Calculated properties

## BiSb3Se2Te4 [R3m, No. 160]
MN15 results
calculated bandgap energy: 1.3 eV